Computed values

amorphous InGaZnO4 with a low mass density of 4.75 g cm⁻³, O atom (bonded to 1 In and 2 Zn; 3.52 Å from the defect) at an O vacancy holding two H (charge 0; as two H on metals; the missing O was bonded to 2 In, 1 Ga and 1 Zn; nearest metals In at 2.0 Å, Ga at 2.3 Å, Zn at 2.6 Å, In at 2.6 Å and Zn at 3.5 Å)
functional: DFT (r2SCAN)
remark: such values missed their lab check; a learned potential made the glass; includes a lasting rearrangement of the glass
¹⁷O quadrupolar coupling constant C_Q: 6.07 MHz
electric field gradient asymmetry parameter: 0.28

indium gallium oxide (amorphous, 1 In per 2 Ga), O atom (bonded to 3 Ga; 2.59 Å from the defect) at an O vacancy with one H 3.4 Å away (charge +1; as H on metal; the missing O was bonded to 1 In and 3 Ga; the metals nearest to the vacant site are Ga at 1.8 Å, Ga at 2.0 Å, Ga at 2.2 Å, In at 2.7 Å and Ga at 3.3 Å)
functional: HSE06 on r2SCAN geometries
remark: such values missed their lab check; a learned potential made the glass; the sign means little, as η is near 1
¹⁷O quadrupolar coupling constant C_Q: -4.49 MHz

amorphous Ga-Zn oxide (Ga:Zn = 5:1), O atom (bonded to 2 Ga and 1 Zn at 1.79 to 1.97 Å) (the lower in coupling of 2 such), defect-free, quenched sample 3
functional: HSE06 on r2SCAN geometries
remark: such values missed their lab check; a learned potential made the glass
¹⁷O quadrupolar coupling constant C_Q: 4.93 MHz

a-Ga2O3, O atom (bonded to 3 Ga; 3.06 Å from the defect) at an O vacancy (charge 0; the missing O was bonded to 3 Ga; nearest metals Ga at 1.7 Å, Ga at 1.7 Å, Ga at 2.1 Å, Ga at 3.1 Å and Ga at 3.2 Å)
functional: HSE06 on r2SCAN geometries
remark: such values missed their lab check; a learned potential made the glass
¹⁷O quadrupolar coupling constant C_Q: 6.53 MHz